DFT results

ordered Hg$_{0.5}$Zn$_{0.5}$S (No. 160); GGA-PBEsol (remark: doubtful); cell length c: 19.66 Å
W3Mo2N5 (P-6m2), +0.8% uniaxial strain along [11-20]; GGA-PBEsol; DOS near E$_{F}$ (about ±0.2 eV): 0.556 states/eV per atom; energy relative to the unstrained structure: 1.090 meV per atom; σ$_{uniaxial}$ (tensile > 0): 4.197 GPa
Ca1 Fe1 Nb1 O6 Sr1 (No. 216), at 5 GPa; GGA-PBE (remark: doubtful); magnetic moment: 0.10 μB per atom
rock-salt HfB; revPBE (remark: without LO-TO splitting); maximum zone-center phonon frequency (no LO-TO splitting): 446 cm^-1
Co1 Pt1 Si1 (No. 6), on the lattice of PtPdSi; GGA-PBEsol; calculated energy band gap: 0.00 eV
Cu1 Ni1 Sn2 (No. 51); LAK; DOS near E$_{F}$ (about ±0.2 eV): 0.393 states/eV per atom
Fe2 Ni1 Pt1 (No. 65), -3% biaxial strain in the (010) plane; GGA-PBEsol; DOS near E$_{F}$ (about ±0.2 eV): 0.700 states/eV per atom; mean Fermi velocity ⟨v$_{F}$⟩: 3.891 10⁵ m/s; spin polarization near the Fermi level: -27.40 %; maximum local spin moment: 2.614 μ_B; direction-averaged in-plane stress σ$_{ip}$ (positive for tension): -12.54 GPa
TiMoS3Se (P3m1), -0.5% uniaxial strain along [11-20]; LDA; calculated energy band gap: 0.00 eV